formula & space group & case & theory & remark & result \\
\hline
Mo3Si (trimolybdenum silicide) & Pm-3n & point defect Co_Si, Δμi ≤ 0 and vacancy E_f ≥ 0 as the only bounds on the rich limits, no limits from other compounds & optB86b-vdW on r2SCAN geometries & not checked against measurements & solution energy of Co under Mo-rich conditions, relative to bulk Co 0.19 eV; solution energy of Co under Si-rich conditions, relative to bulk Co 1.42 eV \\
Si(100)-(2×1) with the dangling bond of every dimer atom saturated by one H & - & Cl atom (in Cl4HMo; bonded to Mo; 2.3 Å above the adsorbate-free surface's top heavy atom; one of 3 alike) of reacted MoOCl4 (split into Cl4Mo (on H) and O (on Si)), adsorbed at an areal density of 0.85/nm² & r2SCAN+rVV10 & other products may be lower & Cl–Mo bond length 2.26 Å \\
O vacancy defect near the interface of an amorphous SiO2 film with a β-Ga2O3(-201) substrate & - & z = 3.1 Å into a-SiO2 (z = 0 at interface 2), bonding neighbors: 2 Si & HISS & one site in one model; a metastable level in HSE06; includes a wider rearrangement of the stack; its rebonding leaves an atom further out short of a bond; not converged with the cell's size; the same calculation in HSE06 missed its lab check & ε(+2/+1) above the β-Ga2O3 valence band maximum 5.09 eV \\
one Mg atom filling a single Ti vacancy 5.1 Å beneath the Si/Ti-terminated (210) facet of TiSi & - & lattice parameters b < c < a & rev-vdW-DF2 & - & Δz of Mg from the topmost clean-surface atoms (positive outward) -5.12 Å; Mg offset from the lattice site 0.06 Å; shortest d(Mg–Si) 2.57 Å; Bader effective charge of Mg 1.53 e; largest host-lattice atomic displacement u_max 0.10 Å \\
amorphous indium gallium zinc oxide with an atomic ratio of In:Ga:Zn = 2:3:1 & - & O atom (of a hydroxyl; neighbours Ga at 1.89 Å (which has 4 O), In at 2.14 Å (4 O); H at 0.990 Å; 0.99 Å from the defect) at an O vacancy holding two H (charge +2; as one H on metal and a hydroxyl; the missing O was bonded to 1 In and 2 Ga; nearest metals Ga at 1.8 Å, In at 2.2 Å, Ga at 2.5 Å, Ga at 3.4 Å and Ga at 3.8 Å) & LAK ΔSCF on r2SCAN geometries & a learned potential made the glass; without the cell's charged background, about 0.2 eV higher per unit of positive charge & O 1s core-level shift (CLS) from the mean O binding energy in the pristine film 1.53 eV \\
bare β-Ga2O3(010) & - & ordered monolayer of the sulfonic acid C4H10O3S (R-SO3H → RSO3* + H*, R = butyl, H* on a surface anion), molecules packed at 1.46 per nm², 1 to a cell & optB88-vdW on rev-vdW-DF2 geometries & not checked against measurements; the uncoated surface has a lower, rebuilt form & reaction energy per molecule relative to the uncoated surface and gas-phase molecules (negative = favorable) -3.93 eV \\
tetragonal strontium titanate & I4/mcm & point defect Re_Ti, charge +2, spin 1/2, about C1 symmetry, nucleus: Re with 6 O at 1.84 to 1.96 Å, part of the defect and with the most spin & PBEsol on HSE06 geometries & transition-metal guests' couplings missed their lab check; some of the distortion may be the host's own; the orbital term is left out, and may be large & anisotropic ¹⁸⁷Re hyperfine constant b (A∥ = a + 2b) -174 MHz \\
amorphous ZrSiO4 & - & reaction Si-O + H2 → Si-H + H-O of one molecule with one Si-O bond, at one 1.65 Å bond picked as typical, with the attacked Si bonded to 4 O, and the leaving O to 1 Si and 2 Zr at angles of 98° and 139° to the bond & PBE0-D3(BJ) on r2SCAN+rVV10 geometries & not checked against measurements; a learned potential made the glass; the search is unsure in glasses with a metal & pre-reactive complex energy relative to the separated reactants (free molecule and empty glass) 0.06 eV \\
ZnInGaO4 (indium gallium zinc oxide) & R3m & point defect Sr_Zn, ordered structure, neutral charge state, defect concentration 1×10²⁰ cm⁻³ & HSE06 (partly with r2SCAN force constants) + T-matrix and Boltzmann transport & the same calculation in r2SCAN missed its lab check; the real, disordered material conducts heat much less well & ⟨τph-def⁻¹⟩ at 0.5 THz (IFC perturbation only) 0.13 ns⁻¹; ⟨τph-def⁻¹⟩ at 1 THz (IFC perturbation only) 2.4 ns⁻¹; ⟨τph-def⁻¹⟩ at 1.5 THz (IFC perturbation only) 29 ns⁻¹; ⟨τph-def⁻¹⟩ at 2 THz (IFC perturbation only) 66 ns⁻¹; ⟨τph-def⁻¹⟩ at 3 THz (IFC perturbation only) 60 ns⁻¹; ⟨τph-def⁻¹⟩ at 4 THz (IFC perturbation only) 38 ns⁻¹ \\
amorphous indium gallium zinc oxide with an atomic ratio of In:Ga:Zn = 1:2:1 & - & O atom (bonded to 2 In and 1 Ga; 3.11 Å from the defect) at an O vacancy with one H 3.3 Å away (charge -1; as H on metal; the missing O was bonded to 2 Ga and 1 Zn; the metals nearest to the vacant site are In at 1.5 Å, Ga at 1.8 Å, Zn at 2.1 Å, In at 3.2 Å and Ga at 3.3 Å) & LAK on r2SCAN geometries & such values missed their lab check; a learned potential made the glass; metals trap two of the electrons, and in HSE06 such forms are almost never as stable as charge +1 & C_Q (e²qQ/h) of ¹⁷O 4.24 MHz \\
ZnSnO3 in the amorphous state & - & reaction Sn-O + H2 → Sn-H + H-O of one molecule with one Sn-O bond, 1.96 Å reactive Sn–O bond, one picked for a low TS, attacked Sn: 5 O neighbours, leaving-group O: 2 Zn and 1 Sn neighbours at 104° and 124° to the bond, product state & r2SCAN+rVV10 & a learned potential made the glass; reducing the cations instead may be far more favourable; the attacked bond doesn't fully break & net charge on the attacked Sn by Bader partitioning 2.34 e; QTAIM charge of the leaving O atom -1.29 e; Bader charge of the molecule's attacking hydrogen -0.37 e; Bader charge q(H) of the transferred atom 0.65 e \\
As vacancy carrying 2 added F near the interface of an Al2O3 layer on Ga-terminated GaAs(001) & - & 1.7 Å into the GaAs from interface 1, its upper cation-terminated (001) face against Al2O3 & HISS & one site in one model; includes a wider rearrangement of the stack; not checked against measurements & binding energy of 2 F relative to free atoms (positive = bound), in charge state -1 before and after 10.01 eV \\
fluorinated alpha-Al2O3(0001), 10.2 F/nm² & - & ligand transfer F* + CCl4 → Cl* + CFCl3, which hands Cl to a top Al atom (originally bonded to 2 O and 2 F), in-plane supercell area: 1.37 nm2 & r2SCAN+rVV10 & this method missed its lab check on barriers; the starting site has a lower form & activation energy Ea, referenced to the adsorbed state 0.37 eV; ETS relative to the separated reactants -0.06 eV; reverse activation energy from the adsorbed products 0.35 eV; largest cumulative energy rise from any state to a later one on the reaction and desorption pathway 0.37 eV \\
cubic CeO2 & - & Ce-site Cu & r2SCAN & this charge state isn't settled & copper Bader net charge at a total defect charge of +5 1.35 e; copper Bader net charge at a total defect charge of +2 1.33 e; copper Bader net charge at a total defect charge of -1 1.29 e; copper Bader net charge at a total defect charge of -2 1.16 e; copper Bader net charge at a total defect charge of -3 0.97 e \\
MoP & P-6m2 & dissolved Be, rich limits set by the pure elements or spontaneous vacancies, ignoring other compounds & RPBE on r2SCAN geometries & the same calculation in r2SCAN missed its lab check; this route is in doubt & activation energy for Mo-vacancy-mediated diffusion at equilibrium under Mo-rich conditions, referenced to the most stable site 7.94 eV; Q (V_Mo mechanism, equilibrium, P-rich, from the most stable site) 4.32 eV \\
MeOH adsorbed on hydroxylated monoclinic ZrO2(001), with 7.5 bridging OH per nm² & - & not dissociated, surface concentration 0.93E14 cm-2 & HSE06-D3//r2SCAN+rVV10 & not checked against measurements & E_ads (negative for stable adsorption) -0.98 eV \\
MgZn3Se4 & P-43m & point defect Fe_i, alloy with an ordered atomic arrangement & HSE06 & a lower state may be missing; less sure for a partly filled d or f shell; the host's gap may be too narrow; this method missed its lab check & double donor level (2+/+) above Ev 1.30 eV; double donor level (2+/+) below Ec 1.34 eV \\
wurtzite aluminum nitride & - & Li_Al-S_N pair, charge +1, spin 1, about Cs symmetry, nucleus: Li with 4 N at 1.87 to 2.34 Å, 1 S at 2.27 Å and 1 Al at 2.55 Å, part of the defect, 2.1 Å from the atom with the most spin & PBEsol on HSE06 geometries & - & isotropic hyperfine constant a(⁷Li) 12.9 MHz; lithium-7 axial hyperfine parameter (A∥ − a_iso)/2 1.47 MHz; e²qQ/h for ⁷Li 0.29 MHz; net unpaired spin inside the atomic Voronoi polyhedron 0.054 electrons \\
amorphous indium gallium zinc oxide with an atomic ratio of In:Ga:Zn = 2:1:2 & - & O atom (bonded to 1 In and 2 Ga; 3.11 Å from the defect) at an O vacancy (charge +2; the missing O was bonded to 3 In and 1 Zn; nearest metals Zn at 2.0 Å, In at 2.2 Å, In at 2.6 Å, Zn at 2.8 Å and In at 3.2 Å) & r2SCAN & such values missed their lab check; a learned potential made the glass & C_Q (e²qQ/h) of ¹⁷O 4.69 MHz; quadrupolar asymmetry 0.59 \\
protonolysis reaction HfF4 + CH3CH(CH3)OH → Hf(CH3CH(CH3)O)F3 + HF in the gas phase & - & - & PBE0-D3(BJ)//ωB97X-D3(BJ) & the same calculation in ωB97M-V missed its lab check on transition metals' reaction enthalpies & reaction enthalpy ΔHr (298 K) 25.0 kJ mol⁻¹ \\
RuH2(PF3)4 adsorbed on Al-terminated RuAl(100) precovered with 14.9 Al per nm² & - & 1.61 nm² cell & r2SCAN+rVV10//rev-vdW-DF2 & the same calculation in rev-vdW-DF2 missed its lab check on clean surfaces; the layer is metastable & adsorption energy (negative values indicate binding) -0.67 eV \\
Ca at the Mo Σ3 (111) symmetric tilt GB with [1-10] tilt axis (bcc) & - & A = 0.69 nm² per solute & RPBE & the same calculation in r2SCAN missed its lab check & E_seg at the most favorable segregation site, relative to a substitutional site in bulk Mo (negative if bound) -1.19 eV \\
Ti & P63/mmc & free-standing 1.27 nm thick (10-10) film, 10 atomic layers, both faces Ti-terminated and cut 0.85 Å above the next layer, 300 K, current along [1-210] & RPBE on rescaled r2SCAN geometries & not checked against measurements; functionals differ widely on its moments & Sharvin conductance per width GSh/W at a Fermi-level offset of -0.2 eV 11.5 G₀/nm; Sharvin conductance per width GSh/W at a Fermi-level offset of -0.1 eV 11.3 G₀/nm; Sharvin conductance per width GSh/W at a Fermi-level offset of +0.1 eV 12.1 G₀/nm; Sharvin conductance per width GSh/W at a Fermi-level offset of +0.2 eV 14.6 G₀/nm \\
second transition state in the aqueous cleavage of the Si-B bond of SiH2(OH)-BH3⁻ (a cluster model of boron-doped silicon) by HF with H3O⁺ & - & 3 further explicit waters, etchant at 1 mol/L, its parts already together, direct path with no adduct; at this point: Si-F forms, Si-B breaks and 2 H transfers & B3LYP-D4/C-PCM & - & silicon–boron separation along the bond to the leaving group 2.456 Å; imag. freq. (abs. value) 183 cm^-1; incipient Si–F bond length 2.301 Å; attack angle relative to the bond to the leaving group 152 deg \\